Simulation summary

compound; space group; system; method; average DOS within approximately ±0.2 eV of the Fermi level [states/eV per atom]; spin polarisation of the electronic states near the Fermi level [%]; maximum local spin moment [μB]
Pt8Fe(100); I4/mmm, no. 139; 8.3 Å film; GGA-PBEsol; 1.337; -3.10; 3.245